| formula | symmetry | system | theory | remark | result |
|---|---|---|---|---|---|
| Ba2NiF6 | I4/mmm | - | r²SCAN | - | volume 14.8 Å3/atom |
| In2F3 | C2/m | - | vdW-DF | doubtful: it includes the strain energy of another functional's geometry | heat of formation -2.18 eV per atom |
| Hf3Zr2VN6 | P3m1 | - | HISS | - | computed E_g 0.00 eV |
| SrCu6F8 | R-3 | (0001) plane strained biaxially by +1.5% | r²SCAN | - | total energy per atom referenced to zero strain 1.000 meV/atom; mean in-plane stress (negative in compression) 1.131 GPa |
| TlSe-type InGaSe2 | - | initial space group P4/ncc | WC | - | volume 25.4 Å3/atom |
| HfSi3C4 | P-43m | ordering with Imm2 symmetry, 50% of pairs unlike | GFN1-xTB (tight binding) | - | G_Hill 75.73 GPa; modulus of elasticity (Hill average) 198.4 GPa; max. Γ phonon freq. (computed cell) 735.2 cm^-1; relative energy E_rel (reference: Amm2 ordering) -11.40 meV/atom; VRH Poisson's ratio 0.310; polycrystalline P-wave velocity 7.255 km/s |
| CaLa2O4 | Fd-3m | same cell size and shape as CaLu2O4 | SevenNet-0 (machine-learned potential) | - | c11 123.5 GPa; c12 163.7 GPa; c44 -1.94 GPa |
| FeNi2Al4 | I4/mmm | - | r²SCAN | - | density of electronic states g(E) within roughly 0.2 eV on either side of the Fermi level 0.330 states/eV per atom; spin polarisation near the Fermi level 31.78 %; G_Hill 86.83 GPa; modulus of elasticity (Hill average) 216.0 GPa; c11 225.4 GPa; c12 87.22 GPa |